Computed values

crystal  symmetry  theory  magnetic moment per atom [μB/atom]
Ti$_6$SiN$_4$  Cmcm  r2SCAN  0.00
Mn$_3$N  P6$_3$22  r²SCAN+rVV10  0.00